First-principles data

Compound	Space group	System	Method	Remark	Result
BaNb2O6 (barium niobium oxide)	Pmma	(010) biaxial strain, ε = +1.6%	EV93	doubtful: the result may have an error that comes from the set-up or the analysis	me* 0.66 m_0
Zr4MoGa3 intermetallic	I4/mcm	8 GPa	HSE06	-	electronic density of states near the Fermi level (within about 0.4 eV) 0.693 states/eV per atom
face-centered cubic Ar	-	-	HSEsol	doubtful: the result may owe much to the strain of another method's geometry	harmonic average of the effective mass of holes over crystal directions 3.741 m_0
Al7Sb5As2	R3m	+2% (0001) biaxial strain, out-of-plane dimension fixed	r2SCAN	-	harmonic average of the effective mass of holes over crystal directions 0.241 m_0; total energy per atom referenced to zero strain 9.679 meV/atom; half-trace of the in-plane stress tensor (compression negative) 2.692 GPa
Ga4AlB3As8	Pmm2	-	r2SCAN	-	mean atomic volume 19.2 Å^3/atom
In2GaPAs2	Pm	-	r2SCAN	-	mean atomic volume 25.6 Å^3/atom
BaTiS3 (barium titanium sulfide)	Pm-3m	-	HSE06	-	E_form -1.77 eV/atom
RhCo2Cu2Al5 intermetallic	C2/m	-	PBEsol	-	E_form -0.44 eV/atom